With r2SCAN+rVV10, we obtain for MnCrGe2 (Fm-3m) a density of states within about 0.2 eV of the Fermi energy of 0.278 states/eV per atom, a ⟨vF⟩ of 5.579 10⁵ m/s, a spin polarization P close to the Fermi level of -34.59 % and a maximum atom-resolved spin moment of 3.071 Bohr magnetons.
With DFT (PBE), we obtain for NbP (F-43m) a density of states within about 0.2 eV of the Fermi energy of 1.077 states/eV per atom and a ΔE relative to I41md of 955.0 meV/atom.
With r2SCAN meta-GGA, we obtain for RuRh2Ni (P3m1) (with the lattice vectors of RuCo2Ni) a density of states within about 0.2 eV of the Fermi energy of 1.104 states/eV per atom and a ⟨vF⟩ of 3.904 10⁵ m/s.
Calculations on BaCo2Bi2O (P4/mmm) with DFT (PBE) yield a density of states within about 0.2 eV of the Fermi energy of 1.071 states/eV per atom, a spin polarization P close to the Fermi level of -27.98 % and a maximum atom-resolved spin moment of 1.401 Bohr magnetons.
Calculations on ordered Zr0.5Ti0.5N (R-3m) with TPSS yield a density of states within about 0.2 eV of the Fermi energy of 0.404 states/eV per atom.
With revPBE, we obtain for Ti4WC5 (R-3m) a density of states within about 0.2 eV of the Fermi energy of 0.238 states/eV per atom.
With DFT (PBEsol), we obtain for LaPtSb (P-6m2) a density of states within about 0.2 eV of the Fermi energy of 0.449 states/eV per atom, a ⟨vF⟩ of 3.769 10⁵ m/s, a shear modulus (VRH average) of 32.13 GPa, an E_VRH of 86.80 GPa, an elastic constant C11 of 179.9 GPa and an elastic constant C12 of 135.6 GPa.
Calculations on CuO (P42/mmc) (at 8 GPa) with TPSS yield a density of states within about 0.2 eV of the Fermi energy of 0.545 states/eV per atom and a ⟨vF⟩ of 3.064 10⁵ m/s.
Calculations on rock-salt CdTe (Fm-3m) with DFT-LDA yield a density of states within about 0.2 eV of the Fermi energy of 0.480 states/eV per atom and a ⟨vF⟩ of 5.503 10⁵ m/s.
With DFT (PBE), we obtain for BaSn2Bi2 (P-3m1) (remark: doubtful) a density of states within about 0.2 eV of the Fermi energy of 0.504 states/eV per atom.
With rVV10, we obtain for L12 NbRu3 (Pm-3m) a density of states within about 0.2 eV of the Fermi energy of 1.194 states/eV per atom and a ⟨vF⟩ of 4.609 10⁵ m/s.
Calculations on MgNiZn (Imma) with DFT-LDA yield a density of states within about 0.2 eV of the Fermi energy of 0.425 states/eV per atom.